First-principles data

compound & symmetry & case & method & remark & result \\
\hline
C at the Mo(110)/bilayer graphene coincidence interface & - & a single solute atom per 1.12 nm², 16:22 in-plane cell ratio, misoriented by 6.2°, graphene strained -0.1%/-2.6% & RPBE+D4 & the same calculation in r2SCAN missed its lab check; an idealized interface, with no sites tried inside the graphene; its dispersion energy is unsure; its electronic state is unsure & change in work of separation per solute atom (Rice-Wang model, solute left on the graphene surface, negative for embrittlement) 6.12 eV \\
alpha-cristobalite SiO₂ (101) surface carrying 4.9 × 10¹⁴ single silanols/cm² & - & band of the O-H stretch of weakly hydrogen-bonded OH bonded to Si (the lower in wavenumber of 2 such; one mode per cell) at the reacting site after the step O-MoOCl3* + H → O-MoOCl2* + HCl (earlier: MoOCl4 binds at O-H and loses Cl as HCl), cell area 1.6 nm² & r2SCAN+rVV10 & the product may have lower forms & bond length averaged over the stretching bonds 0.967 Å; bond-parallel Cartesian force constant k∥ between the two bonded atoms 46.9 eV/Å²; H···Cl hydrogen bond distance 2.40 Å \\
reaction Si3H8* → SiH3SiH2* + SiH3* on Si-terminated IrSi(011) (axes b < a < c) precovered with 4.4 PF3 per nm² & - & surface cell area 1.57 nm² & rev-vdW-DF2 & this method missed its lab check on clean surfaces' barriers; further bonds break past the saddle & reaction barrier measured from the adsorbed reactant 1.74 eV; apparent activation energy relative to the gas-phase reactant 1.34 eV \\
electron-induced cleavage of a free (SiCl₃)₂O molecule into neutral SiCl₃O, the SiCl₃⁺ fragment ion and 2 outgoing electrons & - & parent molecule: hexachlorodisiloxane & CCSD(T)//ωB97X-D3(BJ) & not checked against measurements & thermodynamic threshold (T = 0 K) 13.86 eV \\
initially bare GaAs(110), after adsorbing 11.8 H per nm² & - & removal of one surface atom as AsH3(g), 1.35 nm² cell & r2SCAN+rVV10 & not checked against measurements; a rebuilt layer, which a real surface needn't reach; an upper bound & energy of removal at the most favourable site found, using surface ligands where any are needed 1.65 eV \\
rhodium interstitial in amorphous W₃₉Si₂₃N₃₈ & - & largest interstitial voids as initial sites, relaxed, arithmetic mean over sites & RPBE on r2SCAN geometries & not checked against measurements; a learned potential made the glass; an estimate, as the glass settled further at some sites; the glass settled further at some sites & dissolution energy relative to bulk Rh 0.01 eV \\
(001)-oriented polar orthorhombic Hf₀.₅Zr₀.₅O₂ (space group Pca2_1) between short-circuited (110)-oriented tungsten electrodes & - & abrupt single-domain model, ordered alloy of 8 cation layers, bcc W coherently strained to the film, cubic fluorite as the polarization reference, full Sc substitution of the terminal cations and 1/2 O vacancies per terminal cation at the top interface, polarized upward & RPBE on r2SCAN+rVV10 geometries & not checked against measurements; the film became distorted at an interface & change in electron barrier height at the top interface relative to the stoichiometric interface -1.11 eV \\
initially bare α-Al2O3(0001), then modified (O replaced by 2 F: 5.1 per nm²) & - & recoil ejection of AlF from the surface, kick along the outward normal to the group AlF as a whole, which has 2 Al-O and 2 Al-F bonds to the surface and whose Al lies 1.15 Å below the highest atom, 1.37 nm² cell at 0 K, one trajectory after a recoil of 7.644 eV, the departing fragment being the kicked atoms with any ligands that hung on them, less any that have broken away & r2SCAN molecular dynamics & may be off, as the trajectory didn't conserve energy well & magnetization inside the outgoing fragment's atomic spheres at 9.29 fs 0.00 Bohr magnetons; magnetization inside the outgoing fragment's atomic spheres at 21.17 fs 0.00 Bohr magnetons; magnetization inside the outgoing fragment's atomic spheres at 35.74 fs 0.00 Bohr magnetons; magnetization inside the outgoing fragment's atomic spheres at 63.8 fs 0.00 Bohr magnetons; magnetization inside the outgoing fragment's atomic spheres at 102.75 fs 0.00 Bohr magnetons; magnetization inside the outgoing fragment's atomic spheres at 141.75 fs 0.00 Bohr magnetons \\
SiO2 on Si0.5Ge0.5(001) strained to Si & - & Si atom (bonded to 3 O at 1.62 to 1.65 Å and 1 Si at 2.51 Å; 1.3 Å from the defect's centre; 5.3 Å into the amorphous SiO2 from the interface) at an O vacancy (charge 0; 4.5 Å into the amorphous SiO2 from the interface) in a stack & DFT-HSE06 & one small model of the interface; the alloy is an ordered stand-in & IAO-derived net atomic charge q(Si) in the ground state 1.42 e \\
hydroxylated rutile SnO₂(110) with 4.7 terminal and 4.7 bridging OH groups per nm² & - & reaction O-ZnEt* + H2O → O-Zn(OH)* + C2H6 (co-reactant's ligand exchange; following O-H* + ZnEt2 → O-ZnEt* + C2H6; the grafted Zn is bonded to one O and one OH of the surface), 1.29 nm² surface cell & rev-vdW-DF2//r2SCAN+rVV10 & r2SCAN+rVV10 missed its lab check on barriers; a lower path may exist; sensitive to the slab's thickness & activation energy from the adsorbed state 1.13 eV; transition state energy with respect to the isolated reactants 0.40 eV \\
a Si vacancy near the interface of Al2O3 on Si(001) & - & 4.6 Å into the Si from interface 2, the lower (001) face of Si against Al2O3, at a site bonded to 4 Si & DFT-HSE06 & one site in one model; shallow levels aren't counted; a nearby site is lower; a lower state of another sort isn't counted & charge state of lowest formation energy with EF at the silicon valence band edge 0.00 e; q(EF = EC), Si -2 e \\
α-Ga2O3 (R-3c) with Mo on 3.12% of the Ga sites (1.3×10²¹ cm⁻³) & - & periodic array of neutral dopants, at the undoped r2SCAN lattice, no spin-orbit coupling & DFT-r2SCAN & not checked against measurements & EV(doped) − EV(undoped) with the host cores aligned -0.033 eV; fraction of spectral weight preserved at the valence band edge 96 %; atom-projected weight of Mo at the valence band edge EV 0.1 %; energy of the minority-spin valence band edge relative to the majority-spin edge 0.012 eV; CBM energy of the doped crystal relative to the pristine CBM, after alignment at the host cores 0.101 eV; spectral weight retained by the conduction band edge 97 % \\
gaseous SiCl3(iPr-amd)⁺ & - & doublet, cation of: trichloro(N,N'-diisopropylacetamidinato)silane & ωB97X-D3(BJ) & - & Hirshfeld charge of the silicon atom 0.39 e; lowest net atomic charge on Cl from Hirshfeld population analysis -0.09 e; maximum Hirshfeld partial charge among the Cl atoms -0.06 e; Hirshfeld charge summed over the N,N'-diisopropylacetamidinato ligand 0.82 e; Hirshfeld atomic spin population of silicon 0.02; lowest Hirshfeld spin population among the chlorine atoms 0.00 \\
a-InZnO (In:Zn = 1:1) & - & Zn atom (bonded to 4 O at 1.94 to 2.11 Å), non-defective cell, melt-quench realization 5 & r2SCAN with semicore states & such values missed their lab check; a learned potential made the glass & QCC C_Q for Zn-67 19.4 MHz \\
the reaction MoCl4* + Al* → MoCl3* + AlCl* on Mo(321) precovered with 5.4 Al per nm² & - & 1.11 nm² cell & r2SCAN+rVV10//rev-vdW-DF2 & the same calculation in rev-vdW-DF2 missed its lab check on clean surfaces' barriers; the clean surface was searched harder than the layer; only an estimate, as no saddle converged & transition-state destabilization relative to the clean surface, both energies referenced to the gas (positive = less stable) 2.21 eV \\
F-covered AlN(0001) (3 F per 4 topmost Al) & - & surface Al atom (bonded to 3 N; 1.9 Å below the adsorbate-free surface's top heavy atom) beside intact adsorbed InMe3, adsorbed at an areal density of 1.00/nm² & r2SCAN on r2SCAN+rVV10 geometries & the slab has an unscreened polarization field; partly dissociated, with a bond stretched by over 18%; at best metastable, as a reacted form is lower; a bond of the surface opens & ground-state Bader charge of Al 2.39 e; atoms-in-molecules (AIM) charge on Al with the core vacancy present and its charge counted 2.57 e \\
single Mo adatom on Al(111) with Mg in a quarter of its top layer & - & - & r2SCAN+rVV10 & this method missed its lab check on metal adatoms; the adatom is metastable, as it's lower once it enters or rearranges the surface; functionals disagree on its spin; the added element's arrangement is assumed & adatom adsorption energy E_ads (gas-phase atom as zero, negative if bound) -2.912 eV \\
reaction Ni(CH2CHCH2)(Cp)* → Ni(CH2CHCH)(Cp)* + H* on Ni-terminated δ-Ni2Si(100) (axes b < a < c) precovered with 3.8 Cl per nm² & - & surface cell area 1.05 nm² & r2SCAN+rVV10//rev-vdW-DF2 & the same calculation in rev-vdW-DF2 missed its lab check on clean surfaces' barriers; the barrier may be too high, as the path starts above the reactants' lowest state; the layer rearranges into a higher form than its reference, and a lower one may exist & apparent activation energy relative to the gas-phase reactant -2.11 eV \\
monoclinic HfO2 & P21/c & Ti on Hf's site next to Zr on Hf's site, charge -2, spin 1, about C1 symmetry, nucleus: Ti with 7 O at 2.14 to 2.34 Å, part of the defect and with the most spin & DD-PBE0 on HSE06 geometries & - & Voronoi spin population of the atom 1.595 electrons \\
Ta (tantalum) & P4₂/mnm & Cᵢ, lowest-energy site, C coordinated by 7 Ta, relative to C in diamond & RPBE on rescaled r2SCAN geometries & the same calculation in r2SCAN missed its lab check on heats of solution & E_sol (no ZPE) -0.73 eV \\
Ni₃Sn₄ & C2/m & - & TASK & not checked against measurements & spin-summed Fermi surface area 21.4 Å⁻²; ⟨vF⟩ 7.33 ×10⁵ m/s; density of states at the Fermi level 0.358 states/(eV atom) \\
amorphous In-Ga-Zn oxide (In:Ga:Zn = 2:3:1) & - & Ga atom (bonded to 4 O at 1.83 to 1.88 Å) (the higher in coupling of 2 such), defect-free, quenched sample 5 & r2SCAN with semicore states & such values missed their lab check; a learned potential made the glass & ⁷¹Ga QCC (C_Q) 13.0 MHz \\
P diffusion along the coincidence interface of Cu(111) with Ta-terminated WC-type TaN(0001) & - & 4:3 supercell match, relative rotation 30°, with the strain (-0.6% and -0.6%) applied to TaN & DFT-r2SCAN & this method missed its lab check; an idealized interface & diffusion barrier of the P_CuV_Cu pair along [-101] 0.80 eV; diffusion barrier of the P_CuV_Cu pair along [1-21] 0.80 eV \\
β-Ga₂O₃(010) fluorinated with 2.9 terminal F and 8.7 bridging F per nm² & - & surface Ga atom (bonded to 3 F and 3 O; 1.5 Å below the adsorbate-free surface's top heavy atom) beside reacted HfCl4 (split into Cl3Hf (on F and Ga) and Cl (on Ga)), adsorbed at an areal density of 0.73/nm² & r2SCAN+rVV10 & the surface is metastable, as it has a lower form; other products may be lower & min. Ga-F bond distance 1.76 Å; maximum bond distance r_max(Ga–F) 2.00 Å; min. Ga-O bond distance 1.89 Å; maximum bond distance r_max(Ga–O) 2.14 Å \\